DFT results

| crystal | space group | system | method | remark | surface energy [J m-2] |
|---|---|---|---|---|---|
| (001) CdSb surface | Pbca | film thickness 8.5 Å | PBEsol | - | 0.32 |
| Ca2N | R-3m | (11-20) surface, 3.6 Å film | r2SCAN | - | 0.70 |
| (110) monoclinic Cr3Se4 surface | C2/m | film thickness 3.5 Å | RPBE | doubtful: it includes the strain energy of another functional's geometry | 0.31 |
| (111) fcc Ru surface | - | film thickness 10.9 Å | PBEsol | - | 2.72 |
| (001) rock salt AgBr surface | - | film thickness 5.8 Å | PBE+D3(BJ) | - | 0.31 |
| beta-Ga2O3 | C2/m | (001) surface, 5.6 Å film | r²SCAN+D3(BJ) | doubtful: it includes the strain energy of another functional's geometry | 1.12 |
| (010) CoCuSi2 surface | Pmn2_1 | film thickness 5.2 Å | LDA | doubtful: it includes the strain energy of another functional's geometry | 2.32 |
| (111) Rb2SbCl6 surface | Fm-3m | film thickness 5.8 Å | PBEsol | - | 0.06 |
| (001) PtS2 surface | Pnnm | film thickness 3.7 Å | revPBE | - | -0.06 |
| (100) HfGeO4 surface | Cmmm | film thickness 13.1 Å | PBE | - | 0.79 |
| Co2PdNi | Pmmm | (110) surface, 4.2 Å film | PBEsol | - | 2.02 |
| In2GaAs3 | I-4m2 | (100) surface, 6.3 Å film | PET-MAD-S 1.6 (machine-learned potential) | - | 0.64 |
| (110) RuGe surface | Pm-3m | film thickness 17.2 Å | PET-OMat-S (machine-learned potential) | - | 1.17 |
| (010) HfZrO4 surface | Cmmm | film thickness 13.8 Å | PBE | - | 0.87 |
| (11-20) InAlN2 surface | P3m1 | film thickness 10.0 Å | MACE-MPA-0 (machine-learned potential) | - | 1.27 |
| CdHgSeTe | P3m1 | (11-20) surface, 6.8 Å film | r2SCAN | doubtful: it includes the strain energy of another functional's geometry | 0.20 |